With r2SCAN+rVV10, we obtain for wurtzite ZnO:Ce with 2.08% cation-site substitution and 2.08% of cation sites vacant for charge compensation (no applied stress, one quasirandom Zn₄₆CeO₄₈ supercell, single-domain homogeneous reversal by way of the h-BN-type structure) (remark: not checked against measurements) a polarization reversal barrier of 110.1 meV per formula unit, a total energy change on polarization reversal with the dopant configuration frozen of -0.1 meV per formula unit and a spontaneous polarisation along c, taken as half the switched charge of 88.6 μC cm⁻².
Calculations on subsurface interstitial F under the Sc-terminated ScSi(010) surface (axes c < a < b, the most weakly bound atom of an adsorbed layer of 5.2 F atoms/nm² (3 per cell), with the others left on the surface, most stable site up to 2.15 Å deep) with BEEF-vdW on rescaled rev-vdW-DF2 geometries (remark: the same calculation in rev-vdW-DF2 missed its lab check on pure metals) yield a ΔE relative to on-surface F of 2.97 eV.
With r2SCAN+rVV10 on rev-vdW-DF2 geometries, we obtain for an ordered monolayer of the carboxylic acid C12H24O3 (R-COOH → RCOO* + ½ H2, R = 11-hydroxyundecyl) on bare (100) surface of TiN (packing density 3.2 molecules/nm², 2 per supercell) (remark: this kind of calculation missed its lab check; such changes were mostly too negative) a WF shift vs. uncoated substrate of 0.03 eV.
Calculations on an O atom (bonded to 3 Hf at 1.98 to 2.20 Å; 2.8 Å from the defect's centre; 4.6 Å into the amorphous HfO2 from the SiO2/HfO2 interface nearest the channel's upper face) at an O vacancy (charge 0; 3.5 Å into the amorphous HfO2 from the SiO2/HfO2 interface nearest the channel's upper face) in a stack of (001) silicon with HfO₂ over an interlayer of SiO₂ with HSE06 ΔSCF (remark: atoms' shifts narrowly missed their lab check; one small model of the interface; includes this model's interface dipole) yield an O 1s core-level shift relative to the mean binding energy inside the defect-free amorphous SiO₂ on the channel's upper face of -2.00 eV.
With PBEsol on HSE06 geometries, we obtain for the Tc(Zr) defect in monoclinic ZrO₂ (charge 0, spin 3/2, about C1 symmetry, nucleus: Zr with 7 O at 2.06 to 2.29 Å, 3.36 Å from the atom with the most spin) (remark: not checked against measurements) a ⁹¹Zr quadrupole coupling constant CQ of -27.2 MHz.
With RPBE, we obtain for Au at the coincidence interface of Mo(110) with Ru(0001) (one solute atom per 1.05 nm², matched at 15:16 surface cells, rotated by 24.7°, Ru strained by 3% and 0.9%) (remark: the same calculation in r2SCAN missed its lab check; an idealized interface, with no sites tried inside the Ru) a free-surface minus interface segregation energy per solute atom (Rice-Wang, negative = embrittling), with the solute on the Ru fracture surface of -0.91 eV.
With HISS, we obtain for Sn on Zn's site next to interstitial H in wurtzite ZnO (P63mc) (net spin 0 μB at charge +3 and 1 μB at charge +2, in a metastable form at charge +3) (remark: one charge is never the lowest (negative U); the pair isn't bound at some charges; such values missed their lab check) an E(q = +3, Req of q = +2) − E(q = +3, Req of q = +3) of 2.36 eV.
With RPBE//rev-vdW-DF2, we obtain for atomic H adsorbed on Al-terminated RuAl(100) precovered with 3.1 (Cp) per nm² (A = 1.61 nm²) (remark: the same calculation in rev-vdW-DF2 missed its lab check on clean surfaces) an energy of formation from H₂(g) of -0.11 eV.
With rev-vdW-DF2, we obtain for Ir(cod) adsorbed on Ir(100) (cod: 1,5-cyclooctadiene) a net atoms-in-molecules (AIM) charge of the adsorbate of 0.28 e, an adsorption-induced work function change at a coverage of one adsorbate per 1.19 nm² of -1.14 eV and a highest adsorbate normal-mode frequency (harmonic approximation) of 3022 cm-1.
Calculations on an O atom (bonded to 2 In and 1 Ga at 1.84 to 2.09 Å) in amorphous In-Ga oxide (In:Ga = 1:2) (defect-free, quenched sample 3) with r²SCAN (remark: such values missed their lab check; a learned potential made the glass) yield a ¹⁷O quadrupolar coupling constant C_Q of 4.95 MHz and a η (EFG) of 0.33.
Calculations on an intermediate of the gas-phase oxidative addition MoHCp(CO)2 + H2 → MoH3Cp(CO)2 (singlet, with both the old and the new bonds) with PW6B95-D3(BJ)//ωB97X-D3(BJ) (remark: not checked against measurements) yield an enthalpy relative to the separated reactants at 298 K of -94.8 kJ mol⁻¹.
With HSE06 on r2SCAN geometries, we obtain for an O atom (bonded to 3 Ga at 1.86 to 1.87 Å) in amorphous In-Ga oxide (In:Ga = 1:5) (defect-free, quenched sample 3) (remark: such values missed their lab check; a learned potential made the glass) a ¹⁷O quadrupolar coupling constant C_Q of 6.16 MHz.
With r2SCAN on HSE06 geometries, we obtain for a Mg(Ga)-Mn(Ga) pair in α-GaN (charge -1, spin 2, about Cs symmetry, nucleus: Ga with 4 N at 1.92 to 1.96 Å, 3.18 Å from the atom with the most spin, mean of 2 alike) (remark: the isotropic part lacks core polarization; in a test radical the isotropic part was over 25% off the all-electron value) an isotropic hyperfine parameter a(⁶⁹Ga) of 31.0 MHz and an anisotropic part (A∥ − a_iso)/2 of the ⁶⁹Ga hyperfine interaction of 1.71 MHz.
With r²SCAN, we obtain for an O atom (bonded to 3 In; 1.81 Å from the defect) at interstitial H (charge -1; as a hydroxyl; nearest metals In at 2.5 Å, In at 2.7 Å, In at 2.8 Å, In at 3.2 Å and In at 3.3 Å) in amorphous In-Ga-Zn-O (In:Ga:Zn = 4:1:1) (remark: not checked against measurements; a learned potential made the glass; metals trap two of the electrons, and in HSE06 such forms are almost never as stable as charge +1; includes a lasting rearrangement of the glass; without the cell's charged background, about 0.2 eV higher per unit of positive charge; with the core hole its sign may differ) an initial-state O 1s core-level binding energy shift relative to the O average in the defect-free film of -0.19 eV and an initial-state contribution to the O 1s binding energy shift, referenced to the same atom with no defect present of 0.33 eV.
Calculations on a F(O)-La(Hf) pair in monoclinic HfO₂ (charge -1, spin 1/2, on the O site with 3 Hf at a mean 2.08 Å, about C1 symmetry, nucleus: F with 2 Hf at 2.12 to 2.20 Å, 1 La at 2.34 Å and 1 O at 2.42 Å, part of the defect, 2.12 Å from the atom with the most spin) with DD-PBE0 on HSE06 geometries (remark: this charge is never the stable one) yield a ¹⁹F isotropic hyperfine interaction A_iso of 13.3 MHz, an axial component b of the fluorine-19 hyperfine interaction (A∥ = a_iso + 2b) of 6.24 MHz and a Voronoi atomic spin population ρ of 0.011 electrons.
With DD-r2SCAN, we obtain for a S(As)-Sn(Ga) pair in zinc-blende GaAs (most stable configuration of each charge state) a lowest eigenvalue of the elastic dipole tensor in charge state 0 (positive for lattice expansion) of 1.4 eV, an intermediate eigenvalue of the elastic dipole tensor in charge state 0 (positive for lattice expansion) of 1.4 eV and a largest eigenvalue of the defect force-dipole tensor at charge 0 (positive when the defect expands the lattice) of 13.7 eV.
With HSE06, we obtain for an Au(Si)-Bi(Si) pair in c-Si (charge +1, spin 3/2, about C3v symmetry, nucleus: Si with 3 Si at 2.34 Å and 1 Bi at 2.62 Å, 4.41 Å from the atom with the most spin, mean of 3 alike) (remark: the ground state is unsure; the isotropic part lacks core polarization) a smallest-magnitude principal value of the ²⁹Si hyperfine tensor of 1.28 MHz, a ²⁹Si A-tensor principal component of second-largest magnitude of 1.38 MHz and a largest-magnitude principal component of A(²⁹Si) of -5.95 MHz.
Calculations on CH₃CCH adsorbed on Ti₅Si₃(0001) exposing both Si and Ti atoms with r2SCAN+rVV10//rev-vdW-DF2 (remark: the same calculation in rev-vdW-DF2 missed its lab check; run without spin, with rev-vdW-DF2's change with spin added; the program warned about an electronic state) yield an E_ads (negative if bound) of -4.57 eV and a formation energy relative to CH₄(g) and H₂(g) of 0.74 eV.
With PBEsol, we obtain for a lone Na ad-atom on Ag(111) (remark: the same calculation in r2SCAN+rVV10 missed its lab check on metal adatoms) an adsorption energy referenced to the isolated gas-phase atom (negative if bound) of -1.983 eV.
Calculations on gaseous BMe2(NH3) (name: amminedimethylboron) with G0W0@ωB97X-D3(BJ)//ωB97X-D3(BJ) (remark: not checked against measurements) yield an ionisation energy of occupied level 7, counted from the highest, degenerate levels grouped of 16.6 eV, an ionisation energy of occupied level 8, counted from the highest, degenerate levels grouped of 18.7 eV, an ionisation energy of occupied level 9, counted from the highest, degenerate levels grouped of 21.3 eV, an ionisation energy of occupied level 10, counted from the highest, degenerate levels grouped of 22.0 eV and an ionisation energy of occupied level 11, counted from the highest, degenerate levels grouped of 30.1 eV.
Calculations on a C atom (in a molecule with no bond to the surface; bonded to 2 H, N and C; one of 2 alike) of intact adsorbed HNEt2 on amorphous SiO₂ with 4.1 OH groups/nm² (adsorption density 0.69 nm⁻²) with HSE06 ΔSCF on r2SCAN+rVV10 geometries (remark: not checked against measurements; one small patch, and a learned potential made the glass; the surface is metastable, as it has a lower form; at best metastable, as a reacted form is lower) yield a core-level C 1s binding-energy shift (relative to C bonded to 2 H, N and C in gaseous HNEt2) of -0.11 eV.
With r2SCAN+rVV10, we obtain for a single Ag adatom at a densely packed step edge of Au(100) (remark: this method missed its lab check on metal adatoms) an energy change on adsorbing a free atom at the step's foot (negative if bound) of -3.152 eV.
Calculations on a Mg(Ga)-Sn(Ga) pair in monoclinic Ga₂O₃ (charge +1, spin 1/2, on the Ga site with 6 O at a mean 2.00 Å and the Ga site with 6 O at a mean 2.00 Å, about C1 symmetry, nucleus: Ga with 6 O at 1.93 to 2.09 Å, 2.09 Å from the atom with the most spin) with HSE06 (remark: the isotropic part lacks core polarization) yield a smallest-magnitude principal value of the ⁶⁹Ga hyperfine tensor of -40.6 MHz, a ⁶⁹Ga principal hyperfine coupling constant (second largest in magnitude) of -41.2 MHz and a largest-magnitude principal value of the ⁶⁹Ga hyperfine tensor of -41.9 MHz.
Calculations on a substitutional Nb impurity at a lattice site 4.5 Å beneath the (0001) surface of Ti with RPBE on rescaled rev-vdW-DF2 geometries (remark: the same calculation in rev-vdW-DF2 missed its lab check on pure metals; magnetic, but relaxed without spin) yield a substitutional energy of Nb at the Ti site (μ_Nb and μ_Ti from the pure solids) of 0.31 eV.